[r²SCAN+D4] polonium(IV) oxide (PoO₂) [No. 225]: E_f = -1.09 eV/atom; vs experimental value: formation enthalpy -60 kcal/mol (298 K)
[r2SCAN] La₂Th₂O₄Te₃ [No. 139]: E_f = -3.08 eV/atom
[PBE] Ta₂CoSi₂ [No. 127]: E_f = -0.48 eV/atom
[r2SCAN] Ta₃GaB₄ [No. 59]: E_f = -0.68 eV/atom
[r2SCAN] layered perovskite K₂MgF₄: E_f = -3.40 eV/atom
[r2SCAN] YAsSe [No. 129]: E_f = -1.64 eV/atom
[r2SCAN] Tl₂CaO₄ [No. 63]: E_f = -1.49 eV/atom
[HSE06] CuZnPS4 [I-4]: E_f = -0.52 eV/atom
[PBEsol] LiMgIn [No. 51]: E_f = -0.17 eV/atom
[r2SCAN] Th₂C [No. 227]: E_f = -0.25 eV/atom
[PBEsol] PtZnGe [No. 62]: E_f = -0.39 eV/atom
[r²SCAN+rVV10] La₅Ge₃ [No. 193]: E_f = -0.82 eV/atom